crystal	system	functional	remark	distance from Y to Ge (the 2 nearest Ge among the neighbors of Y and of its starting site) [Å]	distance from Y to Ge (the 3rd to 4th nearest Ge among the neighbors of Y and of its starting site) [Å]
germanium (Ge)	Y at a substitutional site, charge +1, Y relaxed off the site	HSE06 hybrid DFT	from a small supercell, whose images affect the defect strongly	2.72	2.87